[r2SCAN] amorphous In-Ga mixed oxide with a molar In-to-Ga ratio of 1:2, O atom (bonded to 1 In and 3 Ga; 2.74 Å from the defect) at an O vacancy holding one H (charge +1; as H on metal; the missing O was bonded to 2 In and 1 Ga; nearest metals Ga at 1.9 Å, In at 2.7 Å, Ga at 3.0 Å, Ga at 3.2 Å and In at 3.2 Å) (remark: not checked against measurements; a learned potential made the glass; without the cell's charged background, about 0.2 eV higher per unit of positive charge; with the core hole its sign may differ): initial-state O 1s binding energy relative to the average for oxygen in the defect-free film = 0.60 eV, initial-state O 1s core-level shift (CLS) from the same atom's binding energy in the pristine structure = -0.11 eV
[harmonic transition-state theory on rev-vdW-DF2] the reaction WCl6* + AlH3* → WCl5* + AlH3Cl* on W(110) (remark: this method missed its lab check on barriers; close to its periodic image, so may depend on the cell's size; the path may rise further; only an estimate, as no saddle converged; further bonds break past the saddle): log10 of the forward rate coefficient in s⁻¹ per surface site at 200 °C, for unit coverages of the reactants = 6.8, log10 of the forward rate coefficient in s⁻¹ per surface site at 300 °C, for unit coverages of the reactants = 7.5, log10 of the forward rate coefficient in s⁻¹ per surface site at 400 °C, for unit coverages of the reactants = 8.1, log10 of the reverse rate coefficient in s⁻¹ per surface site at 300 °C, for unit coverages of the reacting species = -25.9
[r2SCAN] zincblende GaAs (F-43m), Zn_i, in the lowest form on its migration path (remark: a rival form or path lies close; this method missed its lab check): algebraically smallest eigenvalue of Pij, the elastic dipole tensor, in the 0 charge state (positive if the crystal expands) = 7.5 eV, middle principal value of the elastic dipole tensor Pij at q = 0 (positive = expands the crystal) = 7.5 eV, largest principal value of the elastic dipole tensor in charge state 0 (positive for lattice expansion) = 9.0 eV
[r2SCAN+rVV10] substrate-free ZrO2 film 6 cation layers thick, cut parallel to the (-111) plane of the monoclinic P21/c crystal, with 2 H2O taken up on each face, doped with 2 Al for Zr and 1 O vacancy per 44 Å² cell, dopants in the second cation layer (remark: not checked against measurements; sensitive to the arrangement of H): E_vac offset change vs. undoped film (dopant-side face − far face) = -0.32 eV
[rev-vdW-DF2] Ru(acac)3(ads) on Ru(0001) at a precoverage of 23.9 B nm⁻², 1.59 nm² cell, acac: acetylacetonate (remark: this method missed its lab check on clean surfaces; the search may have missed a lower arrangement of the layer): adsorption energy (negative values indicate binding) = -1.92 eV, change in adsorption energy relative to the clean surface (positive = weaker binding) = 1.23 eV
[r2SCAN+rVV10//rev-vdW-DF2] cyclo[CCHCH(O)CHCH]_ad + O_ad → cyclo[CCCHCH(O)CH]_ad + OH_ad on the (100) surface of Ir (remark: the same calculation in rev-vdW-DF2 missed its lab check): activation barrier with respect to the separately adsorbed reactants = 1.23 eV
[r2SCAN on HSE06 geometries] baddeleyite (ZrO2), Si_Zr-Ti_Zr, charge -1, spin 1/2, about C1 symmetry, nucleus: Zr with 7 O at 2.06 to 2.29 Å, 3.34 Å from the atom with the most spin (remark: not checked against measurements): e²qQ/h (⁹¹Zr) = -21.8 MHz
[TASK on r2SCAN+rVV10 geometries] 2H-WSe2 (P63/mmc) with Te on 6.25% of the Se sites (2.0×10²¹ cm⁻³), bulk layered crystal, periodic array of neutral dopants, at the undoped r2SCAN+rVV10 lattice, no spin-orbit coupling (remark: the same calculation in HSE06 missed its lab check): theoretical bandgap shift upon doping, measured between the host-like band edges = -0.060 eV
[LAK on r2SCAN geometries] Sb-substituted GaAs (F-43m, 1.56% Sb occupancy on the As site, 3.4×10²⁰ cm⁻³), periodic array of neutral dopants, at the undoped r2SCAN lattice, no spin-orbit coupling (remark: not checked against measurements): valence-band shift ΔEv relative to the undoped crystal, aligned at the host cores = 0.026 eV, unfolded spectral weight of the valence band maximum = 98 %, Sb character at the top of the valence band = 3.7 %, CBM energy of the doped crystal relative to the pristine CBM, after alignment at the host cores = 0.015 eV, spectral weight retained by the conduction band edge = 97 %, proportion of the CBM wavefunction residing on Sb = 0.3 %
[RPBE on rescaled r2SCAN geometries] tetragonal Ta4N5 (I4/m), B trapped at a vacancy of Ta, B next to 3 N, including the vacancy's formation, B taken from B2H6 with release of H2, removed Ta referred to the pure element (remark: not checked against measurements): heat of solution without zero-point correction = 2.83 eV, E_sol incl. r2SCAN ZPE = 2.54 eV
[r2SCAN on r2SCAN+rVV10 geometries] amorphous La2Si2O7, one triplet O2 molecule, at one cell's bottleneck, centred 1.75 Å from the nearest atom of the undisturbed glass, closest contact O to O 2.45 Å (remark: not checked against measurements; a learned potential made the glass; bonds of the glass change; the search can miss sites where the gas takes an electron or reacts; the barrier is only a lower bound for its path; a lower path may be missing): gas permeation barrier, taken as the maximum insertion energy along the easiest path through the glass with respect to the free gas = 1.83 eV, diffusion barrier (highest point on the lowest-barrier path through the glass, relative to the lowest-energy site) = 1.80 eV
[RPBE//rev-vdW-DF2] Al(C2H5)(EtCp) adsorbed on Al/Ru-terminated RuAl(110) (remark: the same calculation in rev-vdW-DF2 missed its lab check; an adsorbate's ring lies on the surface, and has nearly left its metal; some starts fell apart, so it may be short-lived): formation energy referenced to solid Al and gas-phase CH4 and H2 = 8.56 eV
[r2SCAN+rVV10 + harmonic transition-state theory on rescaled r2SCAN geometries and vibrations] Ti5Si3 (P63/mcm), S migration by the interstitial mechanism, in the slowest direction, within the (001) plane (remark: not checked against measurements; a lower path may have been missed): log₁₀[D(100 °C)/(m² s⁻¹)] = -90.2, log₁₀[D(400 °C)/(m² s⁻¹)] = -52.1, log₁₀[D(800 °C)/(m² s⁻¹)] = -34.5, effective activation energy of diffusivity, −kB d(ln D)/d(1/T), at 400 °C = 6.33 eV, log10 of the diffusion pre-exponential factor D0 (m²/s) at 400 °C = -4.7
[ωB97M-V/SMD//B3LYP-D4] TS2 for Si–N bond cleavage of Si(NH2)F2–N(SiH3)2 by HF2⁻/NH4⁺ in water, a cluster model of Si₃N₄, 3 further explicit waters, etchant at 1 mol/L, its parts already together, associative path; at this point: H transfer: WBI(Si–N_leaving) = 0.75, q_IAO(central Si) = 1.92 e, IAO charge on the leaving N = -1.32 e
[PBEsol] hydroxylated α-Al2O3(0001) (15.3 bridging OH/nm²), band of the symmetric Si-C stretch of CH3 bonded to Si (one mode per cell) at the reacting site before the step O-SiMe3* + AlMe3 → O-AlMe2* + SiMe4 (earlier: SiMe3(NMe2) binds at O-H and loses NMe2 as HNMe2), 1.4 nm² cell (remark: not checked against measurements; rough, from few k-points): total in-plane IR intensity per cell (both components added) = 46 km/mol
[DD-PBE0 on HSE06 geometries] c-BN, Mg_B, charge +1, spin 1, about C3v symmetry, nucleus: B with 4 N at 1.56 to 1.57 Å, 2.77 Å from the atom with the most spin, mean of 3 alike (remark: probably depends on the cell's size): isotropic component of the boron-11 hyperfine interaction = -2.23 MHz, A_dip(¹¹B) (A∥ = A_iso + 2A_dip) = 0.24 MHz, ¹¹B quadrupolar coupling constant CQ = -0.11 MHz, local spin population from Voronoi analysis = -0.003 electrons